{"formula": "amorphous Ga-Zn oxide (Ga:Zn = 2:1)", "case": "Zn atom (bonded to 4 O; 2.52 Å from the defect) at interstitial H (charge -1; as a hydroxyl; nearest metals Ga at 2.3 Å, Zn at 2.5 Å, Ga at 2.7 Å, Zn at 2.8 Å and Ga at 2.9 Å)", "xc": "LAK on r2SCAN geometries", "remark": "such values missed their lab check; a learned potential made the glass; metals trap two of the electrons; the sign means little, as η is near 1", "zinc-67 quadrupolar coupling C_Q [MHz]": -22.6}
{"formula": "amorphous Ga-Zn oxide (Ga:Zn = 1:2)", "case": "Zn atom (bonded to 4 O at 2.00 to 2.05 Å), defect-free, quenched sample 7", "xc": "HSE06 on r2SCAN geometries", "remark": "such values missed their lab check; a learned potential made the glass", "zinc-67 quadrupolar coupling C_Q [MHz]": -19.2}